gas-phase dissociation In(O)Me⁺ → InMe⁺ + O
functional: ωB97M-V//ωB97X-D3(BJ)
remark: not checked against measurements
dissociation energy at 0 K: 2.30 eV

first intermediate in the aqueous cleavage of the Si-O bond of Si(OH)2F-OSiH3 (a cluster model of SiO2) by acid hydrolysis with H3O⁺, 6 further explicit waters, etchant at 1 mol/L, associative path; at this point: adduct
functional: B3LYP-D4/C-PCM
Si-O distance (bond to the leaving group): 1.649 Å

Cu at the Ir/TiN coincidence phase boundary with (111) planes facing each other and Ti-terminated TiN, 1.02 nm² of interface per solute atom, surface cell ratio 16:13, relative rotation 13.9°, residual TiN strain 0.8% / 0.8%
functional: r2SCAN
remark: this method missed its lab check; an idealized interface, with no sites tried inside the TiN; the conductor would break within itself first
Rice-Wang change in the work of separation per solute atom (negative if embrittling) (solute on the Ir fracture surface): -0.17 eV
change in the work of separation per area (solute on the Ir fracture surface): -0.03 J/m²

low-density amorphous InGaZnO4 (5.53 g/cm³), Zn atom (bonded to 4 O; to 5 O without the defect; 3.37 Å from the defect) at an O vacancy holding two H (charge 0; as two H on metals; the missing O was bonded to 1 Ga and 2 Zn; nearest metals Zn at 1.7 Å, Ga at 2.2 Å, Zn at 2.6 Å, Zn at 3.3 Å and Ga at 3.7 Å)
functional: r2SCAN
remark: not checked against measurements; a learned potential made the glass; includes a lasting rearrangement of the glass; with the core hole its sign may differ
initial-state Zn 1s binding-energy shift (relative to its element's mean in the defect-free film): 0.02 eV
initial-state Zn 1s binding-energy shift (relative to the same atom without the defect): 0.02 eV

[RuO(HO2)(O2)(OH)(H2O)]⁰(aq), trigonal bipyramidal, triplet, ligand bound by 2 O, protonated at O; ligand, in any protonation state: peroxide
functional: ωB97M-V/SMD//B3LYP-D4 with no outer waters
remark: a ligand is largely a radical, so the oxidation state is only formal
HOMO energy: -9.274 eV
LUMO energy (may be a diffuse state): -1.400 eV
continuum solvation energy: -109.6 kJ/mol
dipole moment: 9.63 D

perovskite SrTiO3 with 4 Sr replaced by Ba in a supercell of 8 formula units, one quasi-random cell, (001) film clamped to the lattice of SrMoO3, space group Cc
functional: HSE06 on r2SCAN+rVV10 geometries
remark: not checked against measurements; for one orientation of the dopants
calculated band gap: 3.59 eV

gaseous Sn(iPr)(NMe2)2, name: bis(dimethylamido)(isopropyl)tin
functional: B2GP-PLYP-D3(BJ)//ωB97X-D3(BJ)
remark: not checked against measurements
adiabatic ionization energy: 5.88 eV
vertical electron affinity: 1.29 eV
adiabatic electron affinity: 1.96 eV
anion vertical detachment energy: 2.29 eV

initially bare Cu(111), after adsorbing 18.2 O per nm², 0.66 nm² cell
functional: r2SCAN+rVV10
remark: a rebuilt layer, which a real surface needn't reach; from a provisional projection; r2SCAN+rVV10's magnetism here may be an artefact
mean O-Cu ICOHP (added O bonded to 4 Cu, with at least one of those over 0.6 Å above it): -2.32 eV
mean O-Cu bond order ICOBI (added O bonded to 4 Cu, with at least one of those over 0.6 Å above it): 0.29